Calculated properties

O on N's site next to Zr on Al's site in wurtzite AlN in P63mc (charge -2) was studied in r²SCAN (remark: such values missed their lab check, which had only other elements), where its initial-state Al 2p binding-energy shift from the perfect crystal (one atom 2.0 Å from the defect's centre, the lower in value of 2 sorts there) equals -1.07 eV, its initial-state Al 2p binding-energy shift from the perfect crystal (one atom 2.0 Å from the defect's centre, the higher in value of 2 sorts there) equals -0.85 eV, its initial-state Al 2p binding-energy shift from the perfect crystal (one atom 2.5 Å from the defect's centre) equals -1.25 eV, its initial-state Al 2p binding-energy shift from the perfect crystal (one atom 2.9 Å from the defect's centre) equals -0.81 eV, its initial-state Al 2p binding-energy shift from the perfect crystal (one atom 3.1 Å from the defect's centre, the lower in value of 2 sorts there) equals -0.98 eV and its initial-state Al 2p binding-energy shift from the perfect crystal (one atom 3.1 Å from the defect's centre, the higher in value of 2 sorts there) equals -0.70 eV.